Within HSE06, B on Ga's site next to Fe on Ga's site in wurtzite GaN in P63mc (charge 0, spin 5/2, about C1 symmetry, nucleus: B with 4 N at 1.65 to 1.68 Å, part of the defect, 3.12 Å from the atom with the most spin) (remark: in a test radical the isotropic part was over 25% off the all-electron value) is found to have a smallest-magnitude principal value of the ¹¹B hyperfine tensor of 0.04 MHz, a boron-11 HFC principal value (second largest in magnitude) of 0.30 MHz, a largest-magnitude principal value of the ¹¹B hyperfine tensor of 2.67 MHz and a core-polarization correction to the ¹¹B Fermi-contact hyperfine coupling of -0.07 MHz.

A missing B atom adjacent to antisite N on the B sublattice in h-BN in P6$_3$/mmc (at the measured lattice, charge +1, spin 1, about C2v symmetry, nucleus: B with 3 N at 1.42 to 1.44 Å, 2.5 Å from the atom with the most spin, mean of 2 alike) was studied in HSE06 (remark: in a test radical the isotropic part was over 25% off the all-electron value), where its smallest-magnitude principal value of the ¹¹B hyperfine tensor equals -0.72 MHz, its boron-11 HFC principal value (second largest in magnitude) equals -0.87 MHz, its largest-magnitude principal value of the ¹¹B hyperfine tensor equals -2.51 MHz and its core-polarization correction to the ¹¹B Fermi-contact hyperfine coupling equals -0.72 MHz.

A F atom occupying an O lattice site adjacent to a B atom occupying a Mg lattice site in MgO in Fm-3m (charge -1, spin 1/2, about Cs symmetry, nucleus: B with 1 O at 1.41 Å and 3 Mg at 2.25 to 2.50 Å, part of the defect and with the most spin) was studied in HSE06 (remark: in a test radical the isotropic part was over 25% off the all-electron value), where its smallest-magnitude principal value of the ¹¹B hyperfine tensor equals 182 MHz, its boron-11 HFC principal value (second largest in magnitude) equals 188 MHz, its largest-magnitude principal value of the ¹¹B hyperfine tensor equals 313 MHz and its core-polarization correction to the ¹¹B Fermi-contact hyperfine coupling equals -53.1 MHz.